Simulation summary

Ca3Mg2Cu2As4 (10-13) surface (P-3m1, No. 164) / r2SCAN / surface energy: 0.76 J/m2
ScTi4N5 (C2/m, No. 12) / r2SCAN / formation energy: -1.99 eV/atom
ZrTe2S (100) surface (P2_1/m, No. 11) / r2SCAN+D4 (remark: perhaps lowered by a distortion) / surface energy: 0.20 J/m2
BaScInWO6 (F-43m) / G0W0@r2SCAN / theoretical least direct gap by G0W0, before the exciton: 2.34 eV
WMoO4 (P2/c, No. 13) / r2SCAN+U / formation energy: -2.05 eV/atom
Ba2MoO4 (Immm, No. 71) / r2SCAN+U / shear modulus: 60 GPa / Young's modulus: 154 GPa
Mg3AlO2 (P6_3/mmc, No. 194) / r2SCAN / bulk modulus: 107 GPa
BeO (P4_2/mnm, No. 136), temperature: 300, grain: 20 / Boltzmann equation in r2SCAN / mean lattice thermal conductivity at 300 K by the Boltzmann equation in r2SCAN: 206.91 W/(m K) / lattice thermal conductivity in its worst direction at 300 K by the Boltzmann equation in r2SCAN: 160.13 W/(m K) / ratio of the best direction's lattice thermal conductivity to the worst's at 300 K by the Boltzmann equation in r2SCAN: 1.88 / mean width of the phonons, as a share of their frequency, at 300 K by the Boltzmann equation in r2SCAN: 0.28 % / share of the lattice thermal conductivity that is tunnelling between modes at 300 K by the Boltzmann equation in r2SCAN: 0.24 % / mean lattice thermal conductivity in r2SCAN at 300 K in grains of 20 nm: 37.0 W/(m K) [experiment: BeO (P63mc): thermal conductivity = 2.5 W/(cm K) (approximate)]
SiP (P42/m), (120) surface / r2SCAN / work function: 4.08 eV
Mn3GeO8 (Pm, No. 6) / HSE06 / theoretical least direct gap: 3.14 eV / theoretical band gap with spin-orbit coupling: 3.12 eV / density: 5.08 g/cm³ / energy above competing phases: 15 meV/atom
GaAlS3 (Cc) / r2SCAN / shear modulus: 26 GPa / Young's modulus: 63 GPa
HfW2O8 (P2_13, No. 198) / r2SCANh / formation energy: -2.66 eV/atom
wolframite-type InVO4 (P2/c, No. 13) / an independent-particle absorption spectrum (r2SCAN, shifted to G0W0's gap) / theoretical height of the onset of absorption above the band gap: 0.04 eV / birefringence at 589 nm: 0.238 / refractive index at 589 nm: 2.53
MgZn3O4 (Pm-3m, No. 221), temperature: 300 / HSE06 / lattice thermal conductivity in its best direction at 300 K by the Boltzmann equation in HSE06: 12.43 W/(m K) / mean lattice thermal conductivity with one isotope of each element at 300 K by the Boltzmann equation in HSE06: 12.58 W/(m K) / share of the heat-carrying phonons' scattering that is by four-phonon collisions at 300 K by the Boltzmann equation in HSE06: 14.0 % / free path beyond which half of the heat is carried at 300 K by the Boltzmann equation in HSE06: 176.5 nm / lattice thermal conductivity along a at 300 K by the Boltzmann equation in HSE06: 12.43 W/(m K) / lattice thermal conductivity along b at 300 K by the Boltzmann equation in HSE06: 12.43 W/(m K)
MgAl4 (I4/mmm) / r2SCAN / volume: 17.0 Å³/atom
Pt2TiO6 (310) surface (Pbcn, No. 60) / r2SCAN+U / ionization potential: 6.47 eV